First-principles data

DFT (PBEsol) run on hydroxylated (0001) surface of α-Al₂O₃ at a bridging OH coverage of 15.3 nm⁻², band of the bend of OH bonded to two Al (mixed with the Si-O stretch of O bonded to two Al and Si; the 2nd highest in wavenumber of 3 such; one mode per cell) at the reacting site before the step O-SiMe3* + Al2Me6 → O-Al2Me5* + SiMe4 (earlier: SiMe3(NMe2) binds at O-H and loses NMe2 as HNMe2), in-plane cell area of 1.4 nm² (remark: not checked against measurements) finished: IR intensity per cell with the field normal to the surface = 29 km/mol